Task: estimate the DFT-PBE result for a (100)-oriented film of MoTiSi2 (≈8-Å-thick layer with the outermost Ti substituted by Ta, indices in the ordered crystal's lattice basis).
Answer: work function 4.46 eV